Task: estimate the SOGGA result for ordered EuSe1.5S0.5 (Imm2) (remark: doubtful: it includes the strain energy of another functional's geometry).
Answer: energy relative to the composition-weighted average of EuSe2 and EuS2 in their Immm forms 21.88 meV per atom